Computed values

Task: estimate the r²SCAN on r²SCAN+rVV10 geometries result for a substrate-free Hf0.5Zr0.5O2 film 5 cation layers thick, cut parallel to the (211) plane of the antipolar Pbca crystal (indexed on a 10.0 × 5.2 × 5.1 Å cell, Hf and Zr in alternate planes, at -1.5% biaxial strain, bare) (remark: not checked against measurements).
Answer: surface energy (mean of both faces, relative to the equally strained crystal) 1.22 J/m2, energy relative to the bulk monoclinic (P21/c) phase without strain 402.1 meV per cation, energy of the equally strained crystal that it was cut from relative to the bulk monoclinic (P21/c) phase without strain 67.6 meV per cation and magnitude of the difference between its faces' vacuum levels 0.06 eV